Compound & Functional & Remark & Thermochemical threshold at 0 K [eV] \\
\hline
gas-phase dipolar dissociation e⁻ + AlCl(NH3) → AlCl⁻ + NH3⁺ + e⁻ & PBE0-D3(BJ)//ωB97X-D3(BJ) & not checked against measurements & 10.25 \\
gas-phase EI fragmentation pathway OsO2 + e⁻ → OsO + O⁺ + 2e⁻ & PBE0-D3(BJ)//ωB97X-D3(BJ) & not checked against measurements; a ground state's spin is unsure; lacks the spin-orbit correction & 20.27 \\
gas-phase dissociative ionization e⁻ + GaMe2(iPr) → GaMe(iPr) + CH3⁺ + 2 e⁻ & PBE0-D3(BJ)//ωB97X-D3(BJ) & not checked against measurements & 13.08 \\
gas-phase EI fragmentation pathway CCl2Br2 + e⁻ → CClBr2 + Cl⁺ + 2e⁻ & PBE0-D3(BJ)//ωB97X-D3(BJ) & - & 15.76 \\
the gas-phase dissociative electron attachment e⁻ + Re(O)Me → ReO + CH3⁻ & r2SCAN-D4//ωB97X-D3(BJ) & not checked against measurements; a ground state's spin is unsure; lacks the spin-orbit correction & 3.35 \\
the gas-phase dissociative electron attachment e⁻ + WOCl2 → WCl2 + O⁻ & PBE0-D3(BJ)//ωB97X-D3(BJ) & not checked against measurements; a ground state's spin is unsure & 6.12 \\
gas-phase dissociative ionization e⁻ + SnCl3(NHMe) → SnCl3 + NHMe⁺ (rearranged) + 2 e⁻ & PBE0-D3(BJ)//ωB97X-D3(BJ) & not checked against measurements & 8.67 \\
gas-phase EI fragmentation pathway POBr + e⁻ → PBr + O⁺ + 2e⁻ & r2SCAN-D4//ωB97X-D3(BJ) & not checked against measurements & 20.06 \\